compound & space group & case & method & remark & result & measured \\
\hline
KNiAu3C6N6 & P312 & neutral C vacancy, 34-atom cell & r²SCAN & - & average nearest-neighbor outward relaxation at the defect site -0.161 Å; maximum atomic displacement in the host lattice 1.030 Å & - \\
trigonal AgIn$_2$Ni$_2$ & P3m1 & (11-20) face, 4.3 Å slab & r²SCAN & - & surface formation energy 1.05 J m⁻² & - \\
SbSe & C2/m & neutral Sb vacancy, 36-atom cell & r2SCAN+D3(BJ) & - & average nearest-neighbor outward relaxation at the defect site -0.241 Å; maximum atomic displacement in the host lattice 0.793 Å & - \\
monoclinic MoNb$_{10}$ & C2/m & neutral V$_{Nb}$ (site 2 of 5), 33 atoms per supercell & r²SCAN & - & DOS near E$_F$ (about ±0.4 eV) 1.211 states/eV per atom & - \\
tetragonal Al$_2$In$_3$Sb$_5$ & I-4m2 & (1 0 0) face, 6.8 Å slab & MACE-MPA-0+D3(BJ) (machine-learned potential) & - & surface formation energy 0.62 J m⁻² & - \\
InAlGa2As2Sb2 & Cm & - & r2SCANh & doubtful: it includes the strain energy of another functional's geometry & InAl$_3$As$_2$Sb$_2$–InGa$_3$As$_2$Sb$_2$ mixing energy (Cm endmembers as reference) -8.880 meV per atom & - \\
TiCu2Al & Fm-3m & Mg substituting for Al, 1 in 8 & HSE & - & DOS near E$_F$ (about ±0.4 eV) 0.316 states/eV per atom & - \\
Ir3Ni & P4/mmm & neutral Ir vacancy (next to 12 Ir), 32-atom cell, Ir-rich & r2SCAN+SOC & doubtful: it includes the strain energy of another functional's geometry & defect formation enthalpy ΔH$_f$ 1.81 eV & - \\
tetragonal Se$_3$TeZn$_4$ & I4mm & - & HSE & doubtful: it includes the strain energy of another functional's geometry & ZnTe–ZnSe mixing energy (P4/nmm endmembers as reference) 3.115 meV per atom & - \\
trigonal AsBBaO$_5$ & P3$_1$21 & - & DSH & - & computed maximum bandgap in the neighbourhood of the Fermi energy 8.187 eV; computed HOMO-LUMO energy gap ΔE$_{HL}$ 8.187 eV & - \\
Ca2PtAuN & P4/mmm & S substituting for N, 1 in 8 & HSE & - & energy of substitution -0.95 eV & - \\
rhombohedral CrS$_7$Sb$_3$Se & R3m & - & HSE & - & computed bandgap 0.00 eV & - \\
La2YPt4Ga3 & C222 & - & GGA-PBEsol & - & DOS near E$_F$ (about ±0.4 eV) 0.653 states/eV per atom & - \\
tetragonal CdLi$_2$S$_4$Si & I-4 & - & HSE & - & computed bandgap 4.35 eV & CdLi2S4Si (orthorhombic, Pmn21): band gap = 3.76 eV \\
monoclinic Mg$_5$P$_8$ & C2/m & - & r²SCAN & - & computed maximum bandgap in the neighbourhood of the Fermi energy 0.852 eV; computed HOMO-LUMO energy gap ΔE$_{HL}$ 0.852 eV & - \\
Ruddlesden–Popper Ba$_3$O$_7$Sn$_2$ & - & Bi$_{Sn}$, on 1 of 4 sublattice sites & N12-SX & - & computed HOMO-LUMO energy gap ΔE$_{HL}$ 0.000 eV & - \\
orthorhombic CuIn$_2$La & Cmcm & (1 0 0) face, 9.0 Å slab & HISS & - & computed bandgap 0.00 eV & - \\
orthorhombic Al$_{10}$Nb$_3$Ti$_3$ & Cmmm & Ta$_{Nb}$ (next to 12 Al), on 1 of 6 sublattice sites & HSE & - & DOS near E$_F$ (about ±0.4 eV) 0.356 states/eV per atom & - \\
orthorhombic S$_2$Sc$_3$Si & Immm & - & HSE & - & DOS near E$_F$ (about ±0.4 eV) 0.252 states/eV per atom & - \\
GaAl2AsSb2 & Cm & - & r²SCAN & - & ΔH$_f$ -0.34 eV atom⁻¹ & - \\
orthorhombic CuOY$_3$ & Cmcm & neutral Y$_{Cu}$, supercell size: 30 atoms, reference: pure elements & GGA-PBEsol & - & defect formation enthalpy ΔH$_f$ 2.15 eV & - \\
tetragonal Cu$_4$Pd$_5$ & I4/mmm & - & MEAM (force field) & - & V/N 13.0 Å³/atom & - \\
trigonal AsGa$_3$NP & P3m1 & neutral V$_{Ga}$ (site 4 of 6), supercell size: 36 atoms, reference: pure elements & r2SCAN+D3(BJ) & - & defect formation enthalpy ΔH$_f$ 2.78 eV & - \\
monoclinic N$_2$TiZr & C2 & - & BEEF-vdW & - & DOS near E$_F$ (about ±0.4 eV) 0.406 states/eV per atom & - \\